Calculated properties

Calculations on the (110) face of Zn₄Ag₃Rh (P4/mmm) (d_slab = 8.6 Å) with HISS yield a work function Φ of 4.60 eV.

Calculations on the (101̄0) face of PtAs (P6₃/mmc) (d_slab = 13.4 Å) with EV93 yield a work function Φ of 4.34 eV.